According to LAK on r2SCAN geometries, an O atom (of a hydroxyl; neighbours Zn at 2.03 Å (which has 3 O), In at 2.23 Å (6 O); H at 0.985 Å; 0.98 Å from the defect) at interstitial H (charge +1; as a hydroxyl; nearest metals Zn at 2.4 Å, In at 2.6 Å, Zn at 2.8 Å, Ga at 3.2 Å and Ga at 3.4 Å) in amorphous phase of In-Ga-Zn-O with 3:2:1 cation stoichiometry (remark: such values missed their lab check; a learned potential made the glass; the sign means little, as η is near 1) has a quadrupole coupling C_Q of ¹⁷O of 5.21 MHz and a field-gradient asymmetry η of 0.92.

According to DFT (r2SCAN), an O atom (bonded to 1 In and 3 Zn; 3.21 Å from the defect) at interstitial H (charge -1; as a hydroxyl; nearest metals Zn at 2.7 Å, In at 2.7 Å, Zn at 2.8 Å, Zn at 3.1 Å and Zn at 3.1 Å) in a-InZnO (In:Zn = 1:2) (remark: such values missed their lab check; a learned potential made the glass; it may ionize in a larger cell; metals trap two of the electrons, and in HSE06 such forms are almost never as stable as charge +1; includes a lasting rearrangement of the glass) has a quadrupole coupling C_Q of ¹⁷O of -1.71 MHz and a field-gradient asymmetry η of 0.80.

At the DFT (r2SCAN) level, an O atom (bonded to 3 In and 1 Ga; 3.58 Å from the defect) at an O vacancy with one H 2.2 Å away (charge -1; as H on metal; the missing O was bonded to 4 In; the metals nearest to the vacant site are In at 1.8 Å, In at 2.0 Å, In at 2.4 Å, In at 2.6 Å and In at 3.7 Å) in amorphous phase of In-Ga-Zn-O with 3:1:1 cation stoichiometry (remark: such values missed their lab check; a learned potential made the glass; it may ionize in a larger cell; metals trap two of the electrons, and in HSE06 such forms are almost never as stable as charge +1) shows a quadrupole coupling C_Q of ¹⁷O of 2.51 MHz and a field-gradient asymmetry η of 0.50.

At the DFT (r2SCAN) level, an O atom (bonded to 2 In and 1 Ga; 2.65 Å from the defect) at interstitial H (charge +1; as a hydroxyl; nearest metals Ga at 2.2 Å, In at 2.6 Å, In at 3.0 Å, Ga at 3.1 Å and In at 3.2 Å) in a-InGaO (In:Ga = 3:1) (remark: such values missed their lab check; a learned potential made the glass) shows a quadrupole coupling C_Q of ¹⁷O of 4.36 MHz and a field-gradient asymmetry η of 0.34.

At the HSE06 on r2SCAN geometries level, an O atom (bonded to 2 Ga and 1 Zn at 1.89 to 2.03 Å) in amorphous phase of In-Ga-Zn-O with 5:1:3 cation stoichiometry (quenched, defect-free, sample ID 5) (remark: such values missed their lab check; a learned potential made the glass) shows a quadrupole coupling C_Q of ¹⁷O of 3.49 MHz.

According to DFT (r2SCAN), an O atom (bonded to 1 In and 2 Ga at 1.83 to 2.14 Å) in amorphous In-Ga-Zn oxide (In:Ga:Zn = 1:3:2) (defect-free, quenched sample 8) (remark: such values missed their lab check; a learned potential made the glass) has a quadrupole coupling C_Q of ¹⁷O of 5.44 MHz and a field-gradient asymmetry η of 0.42.

At the LAK on r2SCAN geometries level, an O atom (bonded to 1 Ga and 2 Zn; to 1 Ga and 3 Zn without the defect; 2.42 Å from the defect) at interstitial H (charge +1; as a hydroxyl; nearest metals Zn at 2.3 Å, Zn at 2.4 Å, Zn at 2.4 Å, Zn at 2.6 Å and Ga at 3.6 Å) in amorphous Ga-Zn oxide (Ga:Zn = 1:1) (remark: such values missed their lab check; a learned potential made the glass; the sign means little, as η is near 1) shows a quadrupole coupling C_Q of ¹⁷O of -3.50 MHz.

At the HSE06 on r2SCAN geometries level, an O atom (bonded to 2 Ga and 1 Zn; to 3 Ga and 1 Zn without the defect; 2.74 Å from the defect) at interstitial H (charge +1; as a hydroxyl; nearest metals Ga at 2.3 Å, Zn at 2.4 Å, Zn at 2.4 Å, Ga at 2.7 Å and Ga at 3.0 Å) in amorphous phase of In-Ga-Zn-O with 1:4:1 cation stoichiometry (remark: such values missed their lab check; a learned potential made the glass) shows a quadrupole coupling C_Q of ¹⁷O of -4.39 MHz.

According to DFT (r2SCAN), an O atom (bonded to 4 In at 2.07 to 2.23 Å) in a-InZnO (In:Zn = 5:1) (quenched, defect-free, sample ID 3) (remark: such values missed their lab check; a learned potential made the glass; the sign means little, as η is near 1) has a quadrupole coupling C_Q of ¹⁷O of -1.48 MHz and a field-gradient asymmetry η of 0.94.

At the DFT (r2SCAN) level, an O atom (bonded to 1 Ga and 2 Zn; 2.87 Å from the defect) at an O vacancy holding one H (charge +1; as H on metal; the missing O was bonded to 1 Ga and 2 Zn; nearest metals Ga at 1.8 Å, Zn at 1.9 Å, Zn at 2.1 Å, Zn at 2.9 Å and Ga at 3.3 Å) in amorphous phase of In-Ga-Zn-O with 2:1:3 cation stoichiometry (remark: such values missed their lab check; a learned potential made the glass) shows a quadrupole coupling C_Q of ¹⁷O of 3.81 MHz and a field-gradient asymmetry η of 0.74.

At the HSE06 on r2SCAN geometries level, an O atom (bonded to 2 In and 2 Zn; 2.68 Å from the defect) at an O vacancy with one H 3.3 Å away (charge -1; as H on metal; the missing O was bonded to 3 In and 1 Zn; the metals nearest to the vacant site are In at 1.7 Å, In at 2.1 Å, In at 2.5 Å, In at 2.7 Å and Zn at 3.7 Å) in amorphous phase of In-Ga-Zn-O with 3:1:2 cation stoichiometry (remark: such values missed their lab check; a learned potential made the glass; it may ionize in a larger cell; metals trap two of the electrons, and in HSE06 such forms are almost never as stable as charge +1) shows a quadrupole coupling C_Q of ¹⁷O of -3.35 MHz.

At the HSE06 on r2SCAN geometries level, an O atom (bonded to 1 In and 3 Ga at 1.88 to 2.53 Å) in a-InGaO (In:Ga = 1:2) (quenched, defect-free, sample ID 8) (remark: such values missed their lab check; a learned potential made the glass) shows a quadrupole coupling C_Q of ¹⁷O of 3.62 MHz.